Calculated properties

| crystal | method | remark | log10 of the desorption rate constant in s⁻¹ at 200 °C | log10 of the desorption rate constant in s⁻¹ at 300 °C | log10 of the desorption rate constant in s⁻¹ at 400 °C |
|---|---|---|---|---|---|
| WF₅/W(110) adsorption system | detailed balance with unit sticking on RPBE//rev-vdW-DF2 | the same calculation in rev-vdW-DF2 missed its lab check on binding energies | -6.0 | -1.7 | 1.4 |
| N₂/Mo(111) adsorption system | detailed balance with unit sticking on rev-vdW-DF2 | this method missed its lab check on binding energies | 1.6 | 4.1 | 5.9 |